DFT results

Crystal; Case; Theory; Remark; Adsorption energy, defined as E(adsorbate/surface) − E(surface) − E(free adsorbate) [eV]
amorphous SiO2 with 2.1 OSiMe3 and 2.1 OH per nm², with adsorbed NH3; adsorbed as the whole molecule, 0.69 per square nanometre; r²SCAN+rVV10; "not checked against measurements; distant slab atoms move, so it may depend on the cell's size; one small patch, and a learned potential made the glass; the surface is metastable, as it has a lower form"; -0.69